First-principles data

## KNa2VSe4 (space group I-42m, tetragonal)
DFT-HSE06 results
calculated minimum direct band gap: 1.921 eV
harmonic mean of the directional hole effective masses: 1.036 mₑ